Calculated properties

r2SCAN run on monoclinic GaIn₂Al₂As₂Sb₃ [Pm, #6] finished: energy of mixing ΔE_mix (reference states: In₄GaAs₂Sb₃ and Al₄GaAs₂Sb₃, both in space group Cm) = 5.560 meV atom⁻¹